First-principles data

Ru2Rh(001) [C2/c], d_slab = 6.4 Å; r2SCAN; density of states within about 0.2 eV of the Fermi level 1.381 states/eV per atom
CrNbSe4 [P2/m]; rev-vdW-DF2; density of states within about 0.2 eV of the Fermi level 0.462 states/eV per atom; spin polarisation near the Fermi level 13.33 %; largest spin moment on one atom 2.447 μB
CaGe2 [P63mc], (10-10) surface, 10.4 Å film; PBEsol (remark: doubtful); density of states within about 0.2 eV of the Fermi level 0.186 states/eV per atom
ε-Ti2N [P42/mnm]; PBE; density of states within about 0.2 eV of the Fermi level 0.492 states/eV per atom
AuAg, (11-20) film, about 7 Å thick, with Cu for the outermost Ag; PBEsol (remark: doubtful); density of states within about 0.2 eV of the Fermi level 0.384 states/eV per atom
beta-Sn(110), d_slab = 10.5 Å; LDA (VWN) (remark: doubtful); density of states within about 0.2 eV of the Fermi level 0.644 states/eV per atom
MnCoB4 [Pmm2], (110) surface, 7.1 Å film; LDA (remark: doubtful); density of states within about 0.2 eV of the Fermi level 0.439 states/eV per atom
WMoGeSi3 [P4mm], (110) surface, 6.8 Å film; PBEsol; density of states within about 0.2 eV of the Fermi level 0.647 states/eV per atom
TiVGe2Si2 [F222], (110) surface, 8.2 Å film; LDA; density of states within about 0.2 eV of the Fermi level 0.744 states/eV per atom
TiC, (001) film, about 11 Å thick, with Nb for the outermost Ti; PBEsol; density of states within about 0.2 eV of the Fermi level 0.229 states/eV per atom
Ti2NO(11-20) [R-3m], d_slab = 9.0 Å; PBE; density of states within about 0.2 eV of the Fermi level 0.689 states/eV per atom
TiNbSiGe(010) [Cm], d_slab = 7.2 Å; WC; density of states within about 0.2 eV of the Fermi level 0.763 states/eV per atom
RuCoSi2, (100) film, ca. 9 Å thick; PBE; density of states within about 0.2 eV of the Fermi level 0.503 states/eV per atom
LaCoSi [P4/nmm], (100) surface, 6.1 Å film; PBE; density of states within about 0.2 eV of the Fermi level 0.913 states/eV per atom; largest spin moment on one atom 0.001 μB
MnP-type NiSi [Pnma], (001) surface, 5.6 Å film; r2SCAN; density of states within about 0.2 eV of the Fermi level 0.624 states/eV per atom
W3Mo [Cmmm]; LDA; density of states within about 0.2 eV of the Fermi level 0.514 states/eV per atom
mackinawite (FeS) [P4/nmm], sheet, 5 layers; PBE+rVV10L (remark: doubtful); density of states within about 0.2 eV of the Fermi level 0.534 states/eV per atom
WMoC2 [P-6m2], (11-20) surface, 8.7 Å film; PBEsol; density of states within about 0.2 eV of the Fermi level 0.432 states/eV per atom
L12 Ni3Fe(111) [Pm-3m], d_slab = 4.1 Å; PBE; density of states within about 0.2 eV of the Fermi level 1.196 states/eV per atom; spin polarisation near the Fermi level -67.77 %; largest spin moment on one atom 2.906 μB
TiNiGeSi [Pmn21]; LDA; density of states within about 0.2 eV of the Fermi level 0.327 states/eV per atom
PdAg3 [I4/mmm]; revPBE; density of states within about 0.2 eV of the Fermi level 0.286 states/eV per atom; mean Fermi velocity 10.23 10⁵ m/s
TaTe2 [P63mc], sheet, 2 layers thick; PBE+D3(BJ); density of states within about 0.2 eV of the Fermi level 0.893 states/eV per atom
Li3Ga2 [R-3m]; PBE; density of states within about 0.2 eV of the Fermi level 0.194 states/eV per atom
Fe5Ni(11-20) [R-3m], d_slab = 5.8 Å; PBE; density of states within about 0.2 eV of the Fermi level 0.997 states/eV per atom; spin polarisation near the Fermi level -48.57 %; largest spin moment on one atom 2.767 μB
TaWMo2 [Fm-3m], (110) surface, 4.5 Å film; optB88-vdW (remark: doubtful); density of states within about 0.2 eV of the Fermi level 0.924 states/eV per atom
BaNi2As2(010) [C2/m], d_slab = 8.4 Å; PBE; density of states within about 0.2 eV of the Fermi level 0.721 states/eV per atom
α-AgF2 [Pbca], sheet, 2 layers; rev-vdW-DF2; density of states within about 0.2 eV of the Fermi level 0.595 states/eV per atom
HfCd [P4/nmm]; PBEsol; density of states within about 0.2 eV of the Fermi level 0.579 states/eV per atom
CaFeCoP2 [I-4m2]; r2SCAN; density of states within about 0.2 eV of the Fermi level 0.411 states/eV per atom
FePtNi2 [Pmmm]; LDA (VWN); density of states within about 0.2 eV of the Fermi level 1.142 states/eV per atom; mean Fermi velocity 2.559 10⁵ m/s; spin polarisation near the Fermi level -48.77 %; largest spin moment on one atom 2.757 μB
HfN [P63/mmc]; rVV10; density of states within about 0.2 eV of the Fermi level 0.263 states/eV per atom
SiNb2N3 [P-3m1]; PBE; density of states within about 0.2 eV of the Fermi level 0.430 states/eV per atom